5-atom Mo cluster on bare Si0.5Ge0.5(100), with buckled dimers (p(2×2)), energetically best mounded or standing shape; r2SCAN+rVV10 (remark: may include a change of the surface itself; an atom lies within the surface); d_min(Mo-Mo) in the cluster: 2.38 angstrom; minimum distance to surface Si atoms: 2.46 angstrom; overall charge state of the cluster from Bader charge analysis: 1.56 e; net Hirshfeld spin moment of the cluster: 1.4 μ_B; adhesion energy of the cluster to the support, without cluster relaxation energy (positive = attractive): 13.42 eV